First-principles data

Crystal; Case; Theory; Remark; Quadrupole coupling C_Q of ¹⁷O [MHz]
melt-quenched amorphous InGaZnO₄ (quench rate 270 K/ps); "O atom (bonded to 2 Ga and 1 Zn; 3.30 Å from the defect) at an O vacancy (charge +2; the missing O was bonded to 1 Ga and 2 Zn; nearest metals Ga at 2.0 Å, Ga at 3.0 Å, Zn at 3.0 Å, Zn at 3.0 Å and Ga at 3.1 Å)"; LAK on r2SCAN geometries; "such values missed their lab check; a learned potential made the glass; includes a lasting rearrangement of the glass"; 3.72